First-principles data

PBEsol run on In2Ga4P5As in R3, point defect S_{P} (next to 4 Ga), 1 of 10 replaced finished: substitution energy = 0.47 eV
PBEsol run on Fe2CoSn3 in Cmmm, Ga substituting for Co, 1 in 6 finished: substitution energy = 0.88 eV
PET-OMat-S (machine-learned potential) run on MoNiAl10 in R-3, point defect Rh_{Ni}, 1 of 4 replaced finished: substitution energy = -1.34 eV
r²SCAN run on NbWMn4 in F-43m, point defect Mo_{W}, 1 of 4 replaced (remark: doubtful) finished: substitution energy = 0.09 eV
r2SCAN+SOC run on Cs2SrSn2S4 in C2/m, point defect Tl_{Sn}, 1 of 6 replaced (remark: doubtful: it includes the strain energy of another functional's geometry) finished: substitution energy = 0.44 eV
r2SCAN+SOC run on YSi2 in P6/mmm, Mg substituting for Si, 1 in 16 finished: substitution energy = 0.05 eV
r²SCAN run on Pt2NiAl3 in P-4m2, point defect Ga_{Pt}, 1 of 8 replaced finished: substitution energy = 2.04 eV
PBEsol run on MgZn3Sn2O8 in C2/m, point defect F_{O} (next to 1 Mg, 2 Sn and 1 Zn), 1 of 16 replaced finished: substitution energy = 0.54 eV